When a Zn atom (bonded to 4 O; 2.79 Å from the defect) at interstitial H (charge -1; as a hydroxyl; nearest metals Zn at 2.3 Å, Ga at 2.5 Å, Zn at 2.8 Å, Ga at 2.9 Å and Ga at 3.2 Å) in amorphous InGaZnO4 is calculated with r2SCAN (remark: such values missed their lab check; a learned potential made the glass; it may ionize in a larger cell; metals trap two of the electrons, and in HSE06 such forms are almost never as stable as charge +1; includes a lasting rearrangement of the glass), the nuclear quadrupole coupling constant C_Q of ⁶⁷Zn is -18.3 MHz and the asymmetry parameter of the nuclear quadrupole interaction is 0.80.